crystal	space group	functional	result
Mg2Ag6Zn intermetallic	P4_2/mnm	DFT-r2SCAN	average volume of magnesium atoms by Bader partitioning 6.0 Å³; average volume of silver atoms by Bader partitioning 20.9 Å³; average volume of zinc atoms by Bader partitioning 15.9 Å³
Ba2Bi2O2S3	C2/m	r2SCAN+rVV10	average volume of barium atoms by Bader partitioning 25.3 Å³; average volume of bismuth atoms by Bader partitioning 23.1 Å³; average volume of oxygen atoms by Bader partitioning 15.1 Å³; average volume of sulfur atoms by Bader partitioning 30.9 Å³